DFT results

Task: estimate the r²SCAN result for Li8Sb in P-3m1.
Answer: K0 20 GPa